A Si dangling bond (backed by three Si, a model of the Pb1 centre) with N in place of the Si (charge 0; 1.2 Å into the Si from the interface; nearest its centre are N at 0.0 Å, Si at 1.8 Å and Si at 1.8 Å) in a stack of SiO2-covered Si(001) was studied in PBEsol on HSE06 geometries (remark: atoms' shifts narrowly missed their lab check; one small model of the interface), where its defect-induced initial-state ΔE_B(Si 2p) for one atom at a distance of 3.7 Å from the defect center equals 0.08 eV, its defect-induced Si 2p XPS binding energy shift in the initial-state approximation for an atom located 3.8 Å from the center of the defect, ranked 3rd of the 3 types there in descending order of value equals -0.05 eV, its initial-state Si 2p core-level shift (CLS) in binding energy due to the defect for a single atom at 3.8 Å from its centre (2nd highest in value of 3 inequivalent sites there) equals 0.01 eV, its initial-state Si 2p binding-energy shift caused by the defect (mean over 3 atoms 3.8 Å from the defect's centre, the highest in value of 3 sorts there) equals 0.14 eV, its defect-induced initial-state ΔE_B(Si 2p) for one atom at a distance of 3.9 Å from the defect center equals 0.07 eV and its defect-induced initial-state ΔE_B(O 1s) for one atom at a distance of 3.9 Å from the defect center equals -0.09 eV.